Computed values

Compound, Space group, Functional, Remark, Result
AuTeCl7, P-1, r2SCAN+rVV10, -, theoretical min. direct gap (incl. SOC) 1.93 eV
BaBi4Cu3O12, Im-3, r2SCAN meta-GGA, -, N(E_F) with SOC 0.08 per eV per atom
Ba4SnSbO, Cmcm, r2SCAN+rVV10, -, Ba 5p orbital occupancy per atom 5.9; Ba 5p-band center vs. E_F (occupied states) -13.50 eV; Sn 5s orbital occupancy per atom 1.7; Sn 5s-band center vs. E_F (occupied states) -6.19 eV; Sn 5p orbital occupancy per atom 3.9; Sn 5p-band center vs. E_F (occupied states) -0.61 eV
CaScGe2, Amm2, r2SCAN meta-GGA, -, reflectance at a wavelength of 450 nm 46 %; reflectance at a wavelength of 550 nm 41 %; reflectance at a wavelength of 633 nm 38 %; reflectance at a wavelength of 650 nm 37 %
Sr6La4Zn3Ru2O20, P1, r2SCAN shifted to the HSE06 gap, -, long-wavelength refractive index 2.15; ion-clamped dielectric constant 4.64; refractive index n (λ = 589 nm) 2.27; birefringence Δn at long wavelengths 0.029; birefringence at 589 nm 0.056; photon energy at which the direct absorption coefficient reaches 1 μm⁻¹ 2.61 eV
Cu4MnCl6F, F-43m, r2SCAN+U, -, unscreened Drude plasma energy 0.66 eV; energy of the lowest plasmon mode 0.89 eV; width Δ(ħω) of the transparency band above the plasmon 2.60 eV; solar absorptance of an opaque sample 87 %; visible light transmittance of a 10 nm film 95 %; average interband ε₂ between 800 and 2500 nm 1.0
Mg6ZnIn12, R-3, r2SCAN meta-GGA, -, maximum ρλ over the transport axes 13.1 ×10⁻¹⁶ Ω m²
Ca3Ir3Si8, F-43m, r2SCAN meta-GGA, -, net magnetization 0.022 T; spin polarisation P(E_F) 17 %
Fe2UI8, C2/m, r2SCAN+U+rVV10, -, volume 40 Å^3/atom
Ag6AuBi, P-6m2, r2SCAN meta-GGA, "metallic, and in good metals electrons carry most of the heat", K/μ 4.15; v_l 3.26 km s⁻¹; shear sound velocity 1.39 km s⁻¹; v_m 1.57 km s⁻¹; Debye temperature 176 K; κ_min 0.47 W m-1 K-1
NiRu2IrAl4, R-3m, r2SCAN meta-GGA, -, interband imaginary permittivity ε″ at 3 eV 9.9; interband imaginary permittivity ε″ at 5 eV 6.5
SrCaCu4Ge2, P-6m2, r2SCAN meta-GGA, -, abs(C_Q) for Ca 1.88 MHz; frequency of the uppermost Ca NQR line 0.402 MHz; V_zz at the Ge nucleus 3.87 ×10²¹ V/m²; EFG asymmetry parameter η at the Ge site 0.00; abs(C_Q) for Ge 18.3 MHz; frequency of the uppermost Ge NQR line 3.05 MHz